Calculated properties

Fe2PtNi9 [P4/mmm] was studied in GGA-PBE, where its average DOS within approximately ±0.4 eV of the Fermi level equals 1.092 states/eV per atom, its near-EF spin polarization equals -54.36 % and its largest atomic spin magnetic moment equals 2.894 μ_B.